According to DFT-PBEsol, TiNbGaC (space group P6̄m2, no. 187) has a bulk modulus of 175 GPa.
According to HSEsol, Ba₂Pt₃CuSn₄ (space group P4̄m2, no. 115) (external pressure of 0.5 GPa) has a calculated band gap of 0.00 eV.